Computed values

Calculations on a Ga atom (bonded to 4 O; 3.32 Å from the defect) at interstitial H (charge -1; as H on metal; nearest metals In at 1.8 Å, In at 2.1 Å, In at 3.1 Å, Ga at 3.3 Å and Ga at 3.3 Å) in amorphous InGaO_x (In/Ga = 1/1) with HSE06 on r2SCAN geometries (remark: such values missed their lab check; a learned potential made the glass; usually not the lowest form at this charge; includes a lasting rearrangement of the glass) yield a ⁷¹Ga NMR quadrupolar coupling parameter C_Q of -8.8 MHz.
With HSE06, we obtain for substitutional Cd on the Y site in YAG (Y3Al5O12) (Ia-3d, cubic) (remark: not checked against measurements) an emission bandwidth at 300 K for electron capture by a center of charge 0 of 0.61 eV.
Calculations on the aqueous conversion of [Ce(H3SiO4)2(H2O)6]²⁺ (dodecahedral, singlet, ligand bound by 2 O, protonated at O ×6) to [Ce(H3SiO4)2(H2O)5]²⁺ (capped octahedral, singlet, ligand bound by 2 O, protonated at O ×6) (balanced by liquid water; ligand, in any protonation state: silicate) with PBE0-D3(BJ)/SMD//B3LYP-D4 with no outer waters (remark: not checked against measurements) yield a standard free energy change ΔG° at 25 °C of 15.7 kJ/mol.
With r2SCAN+rVV10, we obtain for Sb substituting for Si at the coincidence interface of Pnma NiSi(010) with two sheets of graphene (substituting for Si 1.3 Å from the interface plane, one solute atom per 1.13 nm², matched at 4:21 surface cells, rotated by 12.6°, graphene strained by 2.4% and 1%) (remark: not checked against measurements; an idealized interface, with no sites tried inside the graphene) a segregation energy E_seg (zero: solute substituting in bulk NiSi, negative: bound) of -1.70 eV.
With rev-vdW-DF2, we obtain for the reaction CO2* → CO* + O* on Al-terminated RuAl(100) precovered with 11.2 CO per nm² (supercell area of 1.07 nm²) (remark: not checked against measurements; an adsorbed state may be short-lived; the layer rearranges into a higher form than its reference, and a lower one may exist) an energy of reaction with all species adsorbed separately of 0.85 eV.
Calculations on Cl on O's site next to Sc on Zr's site in monoclinic ZrO2 (P21/c) (charge +1, spin 1/2, on the O site with 3 Zr at a mean 2.09 Å, about C1 symmetry, nucleus: O with 4 Zr at 2.16 to 2.27 Å, 2.82 Å from the atom with the most spin) with DD-PBE0 on HSE06 geometries (remark: this charge is never the stable one) yield a ¹⁷O A_iso of -4.21 MHz, a ¹⁷O anisotropic HFCC A_aniso (A∥ = A_iso + 2A_aniso) of -3.85 MHz, an e²qQ/h for ¹⁷O of -0.87 MHz and a N↑ − N↓ in the atom's Voronoi cell of 0.021 electrons.
Calculations on niobium cluster (n = 6) on a monolayer MoTe2 support (lowest-energy isomer identified, without surface reaction) with HSE06+D3(BJ)//r2SCAN+rVV10 (remark: the same calculation in r2SCAN+rVV10 missed its lab check; rests on an intact structure that is metastable against reacting with the surface) yield an energy released per atom when isolated adatoms aggregate into the cluster (positive if exothermic) of 1.98 eV and a fragmentation energy, N → 4 + 2 atoms, both fragments adsorbed of 3.83 eV.
Calculations on a C interstitial in diamond (C) (charge -2, Cs symmetry, local vibrational mode: the highest of 3 found about its light atoms, mainly a stretch of C-C) with r²SCAN (remark: the structure may be metastable in r2SCAN) yield an E_kin(atom)/E_kin(mode) for one C at 1.33 Å from the defect C of 0.62, a proportion of the vibrational mode's kinetic energy localised on the carbon of the defect of 0.27, a mode KE fraction on one nearby C of 0.10 and an angle between ⟨100⟩ and the displacement of the defect C atom of 14 °.
With r2SCAN on HSE06 geometries, we obtain for F on O's site next to a vacancy of Ge in α-quartz GeO2 (P3121) (charge 0, spin 1/2, about C1 symmetry, nucleus: Ge with 4 O at 1.74 to 1.77 Å, 1.77 Å from the atom with the most spin) (remark: the isotropic part lacks core polarization) a ⁷³Ge Fermi contact hyperfine interaction of 26.1 MHz and a ⁷³Ge axial hyperfine parameter b (defined by A∥ = a + 2b) of -0.59 MHz.
With HISS, we obtain for V_O in a-In-Hf-Zn-O (In:Hf:Zn = 3:1:2) (no. of sampled sites that can trap electrons: 23, Fermi level position: CBM) (remark: a learned potential made the glass; not checked against measurements) a proportion of sites with equilibrium charge state 0 of 57 % and a proportion of sites with equilibrium charge state +2 of 43 %.
With r²SCAN, we obtain for an extra He atom in amorphous Ta36Si14N50 (mean over cells, without zero-point energy) (remark: not checked against measurements; a cell of the glass isn't fully settled; the glass itself settled at a site, which makes this unsure; a most stable site has a host atom moved to another place, and a lower one may have been missed; a learned potential made the glass) an E_sol per atom at the most stable site, He gas reference of 0.69 eV.
Calculations on gallium substituting for hafnium near the interface of amorphous HfO2 on amorphous InGa3Zn2O8 (6.1 Å deep in the a-HfO2 layer measured from interface 1, bonded to 7 O) with r²SCAN (remark: one site in one model; a metastable level in HSE06; the glass itself may hold the carrier; the same calculation in HSE06 missed its lab check) yield a (0/-1) charge transition level above the VBM of amorphous InGa3Zn2O8 of 0.56 eV.